First-principles data

r²SCAN gives a Co5Al4Ge(110) slab (space group P4/mmm) a surface energy of 1.87 J/m².
r²SCAN predicts that AlB2-type TaB2 (no spin) has a formation energy of -0.68 eV per atom. In the lab, TaB2 (hexagonal, P6/mmm) shows a formation enthalpy of -52 kcal/mol.
r²SCAN gives LaZnC (space group C2/m) a theoretical band gap of 0.00 eV.
r²SCAN gives CaZn (space group Cmcm) a volume of 26.1 Å³ per atom.
r²SCAN gives Co3Ir (space group P-6m2) a largest atomic moment of 2.02 μB, a magnetisation of 1.49 T, a size of the spin polarisation at Fermi level of 45 % and a lead of parallel spins over the best other order of 10 meV per magnetic atom.
r²SCAN gives CsU3O9 (space group P6/mmm) a density of 7.06 g/cm³, an energy above competing phases of -4 meV/atom, a cohesive energy of 6.53 eV/atom and a states at Fermi level of 0.96 per eV per atom.
r²SCAN predicts that YPdAg (space group Cmcm) (no spin) has a density of 8.07 g/cm³, a cohesive energy of 4.32 eV/atom and a states at Fermi level of 0.525 per eV per atom.
r²SCAN predicts that In3AsSe6 (space group P-1) has a net magnetic moment of 0.00 μB per atom.
r²SCAN predicts that Dy2Zr2N3 (space group C2/m) has a formation energy of -1.70 eV per atom.
r²SCAN gives Lu8Ge3VO20 (space group P1) (remark: the magnetic order is undecided) a largest atomic moment of 0.70 μB, a magnetisation of 0.03 T and a lead of parallel spins over the best other order of 0.0 meV per magnetic atom.
r²SCAN predicts that Y5Pd2Te2 (space group Cmcm) (remark: the magnetic order is undecided) has a largest atomic moment of 0.09 μB, a magnetisation of 0.05 T and a size of the spin polarisation at Fermi level of 7 %.
r²SCAN gives Zr3PdC (space group Cmcm) a net magnetic moment of 0.00 μB per atom.